DFT results

[r2SCAN+rVV10] polar orthorhombic (Pca21) ZrO2, (011) film at +2% biaxial strain, single domain, axis 1 the long one and 3 along the polarization as counted from fluorite: e33^clamped-ion = 0.64 C/m2, internal-strain contribution to the piezoelectric constant e33 = -2.50 C/m2, clamped-ion elastic stiffness constant c33 = 405 GPa